DFT results

formula	space group	case	method	remark	result
AlGa2BAs4	P-42m, no. 111	neutral boron-on-arsenic antisite defect (B_As), 64-atom simulation cell, with respect to the elemental phases	SCAN+rVV10	doubtful: it includes the strain energy of another functional's geometry	formation energy 2.76 eV
CsRb3Au4	R-3m	(10-10) surface, 8.3 Å film	DFT-r2SCAN	-	ionization potential (IP) 3.80 eV
thortveitite-type yttrium disilicate	-	tungsten replacing yttrium (W_Y), 1 of 6 replaced	DFT-r2SCAN	-	calculated widest band gap in the vicinity of the Fermi level 3.234 eV; calculated gap between the highest occupied and lowest unoccupied levels 1.961 eV
zirconium nickel silicide (ZrNi2Si)	-	film, in (10-10) orientation,, film thickness ~10 Å, plane indexed on the ordered lattice	N12	-	N(E) within ~0.2 eV of EF 0.775 states/eV per atom
Ga2HgSe3Te	P1, no. 1	neutral vacant tellurium site (Va_Te), 35-atom simulation cell, with respect to the elemental phases	DFT-PBEsol	-	formation energy 1.60 eV
Cd2OS(010) slab	Cm, no. 8	5.8 Å thick	DFT-r2SCAN	-	electron affinity χ 4.32 eV
tin cobalt germanide (SnCoGe)	F-43m, no. 216	(110) facet, 18.7 Å thick	r2SCAN+rVV10	-	work function φ 4.67 eV
intermetallic MgNi2In	P4/mmm, no. 123	copper replacing magnesium (Cu_Mg), 1 of 8 replaced	r2SCAN+SOC	-	ΔE_sub 0.67 eV
Nb10Se3O	Amm2, no. 38	-	r2SCAN+D3(BJ)	-	V/N 17.9 A^3/atom
lanthanum palladium gold germanide (LaPdAuGe2)	P4/nmm, no. 129	(100) facet, 6.6 Å thick	N12	-	calculated electronic band gap 0.00 eV
tungsten diarsenide	C2/m, no. 12	neutral tungsten-on-arsenic antisite defect (W_As) (8-fold site), 36 atoms/cell	DFT-HSE06	-	N(E) within ~0.4 eV of EF 0.363 states/eV per atom
CaAs2	Pnma	-	DFT-r2SCAN	-	V/N 23.1 A^3/atom
HfZr2NbZn8	Cm	-	DFT-HSE06	-	N(E) within ~0.4 eV of EF 0.708 states/eV per atom
intermetallic Ca2RuIrSn4	Amm2, no. 38	-	DFT-r2SCAN	-	lattice constant a 7.607 Å; unit-cell edge length b 4.306 Å; lattice parameter c 10.89 Å
ruthenium nickel silicide (RuNi3Si8)	Fmmm, no. 69	-	DFT-HSE06	-	N(E) within ~0.4 eV of EF 0.171 states/eV per atom
ytterbium silver silicide (YbAg2Si2)	I4/mmm, no. 139	-	HSE12s	-	N(E) within ~0.4 eV of EF 0.262 states/eV per atom